Computed values

Compound	Space group	System	experiment	Functional	Remark	Result
Ca5Mn4O15Ti	Pmm2	-	-	PBE+U	-	maximum local spin moment 3.030 Bohr magnetons
MoS4V	P-6m2	-	-	HSEsol	-	maximum local spin moment 1.115 Bohr magnetons
CdMnTe2	Cm	-	-	PBE	-	maximum local spin moment 4.160 Bohr magnetons
O7Pt2V2	Fd-3m	-	-	r²SCAN	-	maximum local spin moment 1.910 Bohr magnetons
AsMn2PS6	-	freestanding sheet	-	LDA	-	maximum local spin moment 3.556 Bohr magnetons
B6Fe21Sc2	Fm-3m	-	-	PBE	-	maximum local spin moment 2.550 Bohr magnetons
Fe2Se4Zn	Fd-3m	spin-polarized, FM	-	PBE	-	maximum local spin moment 0.987 Bohr magnetons
CoFeGeSi	P21	biaxial ε∥ = +1.5%, (001) plane	-	PBEsol	-	maximum local spin moment 0.789 Bohr magnetons
MoReTe4	P-6m2	at 3 GPa	-	rev-vdW-DF2	doubtful	maximum local spin moment 0.081 Bohr magnetons
Cs2FeGaS4	C2	biaxial ε∥ = -1.5%, (001) plane	-	r²SCAN	-	maximum local spin moment 3.622 Bohr magnetons
V2WO8	Cm	-	-	r²SCAN	-	maximum local spin moment 0.000 Bohr magnetons
CrHf4N6Nb	P-3m1	ε = +2.4% along [0001], all other strain components zero	-	HSEsol	-	maximum local spin moment 2.457 Bohr magnetons
CdCsF6V	Imma	-	-	r²SCAN	-	maximum local spin moment 1.850 Bohr magnetons
Zr2WVO8	Cmmm	-1.5% biaxial strain in the (001) plane, other dimensions held	-	HSE06	-	maximum local spin moment 2.208 Bohr magnetons
Cs3Mn2NiO6	P1	-	-	PBE+U	-	maximum local spin moment 3.820 Bohr magnetons
CeLaSb2Te2	P4mm	-1.5% strain applied along the [100] axis	-	r²SCAN	-	maximum local spin moment 0.753 Bohr magnetons
HfO8Ti2V	Cmmm	-	-	PBE	-	maximum local spin moment 0.868 Bohr magnetons
Li8O6V	R-3	-	-	r²SCAN	-	maximum local spin moment 0.987 Bohr magnetons
NbO4Ti	Pca21	-3.6% biaxial (100) strain at constant perpendicular cell length	-	PBE	-	maximum local spin moment 0.216 Bohr magnetons; strain energy 38.87 meV/atom; mean in-plane stress (negative in compression) -14.81 GPa
NiO (nickel monoxide)	R-3m	-	ordered moment 2 μB (rhombohedral, for Ni, neutron diffraction)	LAK	-	maximum local spin moment 1.585 Bohr magnetons
magnetite (Fe3O4)	Fd-3m	+1.2% biaxial strain in the (001) plane	unstrained Fe3O4 (Fd-3m): ordered moment 3.6 μB (single crystal, for Fe, 298 K, B (octahedral) site, possibly 1.2% Ti, room temperature uncertain)	PBE	not the ground state	maximum local spin moment 3.882 Bohr magnetons; strain energy 1.114 meV/atom; mean in-plane stress (negative in compression) 1.765 GPa
CaCuF7Fe	C2/c	-	-	r²SCAN	-	maximum local spin moment 4.260 Bohr magnetons
CoNiO2	P2/m	+2.4% biaxial strain in the (100) plane	-	PBE	-	maximum local spin moment 2.419 Bohr magnetons; strain energy 7.473 meV/atom; mean in-plane stress (negative in compression) 5.459 GPa
FeZnO2	P-6m2	on the lattice of MnZnO2	-	PBEsol	doubtful	maximum local spin moment 3.605 Bohr magnetons